{"formula": "La4SI5", "sg": "C2/m", "xc": "r²SCAN+rVV10", "enthalpy of formation [eV per atom]": -1.77}
{"formula": "Cs1 I6 Li2 Sb1", "sg": "R-3, rhombohedral", "xc": "r²SCAN shifted to the HSE06 gap+SOC", "static index of refraction (electronic only)": 2.13, "high-frequency relative permittivity": 4.55, "refractive index at 589 nm": 2.34, "birefringence in the long-wavelength limit": 0.068, "589 nm birefringence": 0.111, "Abbe number V_d": 5.8}
{"formula": "Al3 Fe4 Ge1", "sg": "P4/mmm, tetragonal", "xc": "DFT (r2SCAN)", "maximum spin moment within an atomic sphere [μB]": 2.17}
{"formula": "Sr2Cu3", "sg": "Cmcm", "xc": "DFT (r2SCAN)", "3d-projected electron count per Cu site in the occupied bands": 9.9, "DOS-weighted average of E − E_F over occupied Cu 3d states [eV]": -2.91}